Calculated properties

When decomposition of adsorbed Co(CH2CHCH2)(CO)2 to adsorbed Co(CO)2 and adsorbed CH2CHCH2 on Co/Si-terminated CoSi2(110) is calculated with rev-vdW-DF2 (remark: the barrier may be too low, as DFT didn't follow the whole path), the transition-state Co–C bond length for the bond being broken is 2.78 Å, the TS imaginary mode frequency with a frozen slab (absolute value) is 54 cm^-1, the Bader charge on the adsorbate in the transition state (net) is -0.78 e and the change in forward activation energy on including zero-point energy is -0.03 eV.